{"compound": "the reaction Mo(C6H6)* → Mo* + C6H6* on Mo(111)", "method": "rev-vdW-DF2", "remark": "the saddle has no imaginary mode on a rigid slab; an earlier saddle may be higher", "Mo-C distance in the transition state (breaking bond) [Å]": 2.78, "net Bader charge on the adsorbate in the transition state [e]": -1.14, "zero-point correction to the forward barrier [eV]": -0.16}
{"compound": "SiMe3Cl adsorbed on β-Si3N4(0001) with 6.0 OH and 6.0 NH per nm²", "system": "molecular adsorbate, areal density 0.67 nm⁻²", "method": "HSE06-D3//r2SCAN+rVV10", "remark": "not checked against measurements; the surface is metastable, as it has a lower form", "adsorption energy (negative if bound) [eV]": -0.51}
{"compound": "clean (0001) surface of cobalt", "system": "F atom (bonded to Mo; F-Mo 1.86 Å) of intact adsorbed MoF6, areal coverage of 1.19 per square nanometer", "method": "PBEsol ΔSCF on r2SCAN+rVV10 geometries", "remark": "not checked against measurements; at best metastable, as a reacted form is lower; a charge-transfer final state, so the main line may lie higher", "core-level F 1s binding-energy shift (relative to F bonded to Mo in gaseous MoF6, after adding the adsorbate-free surface's work function) [eV]": -4.49}
{"compound": "hexagonal La2O3", "system": "point defect Cr_La", "method": "r2SCAN with HSE06 band edges", "remark": "this method missed its lab check", "highest stable charge [e]": 3, "lowest stable charge [e]": -3}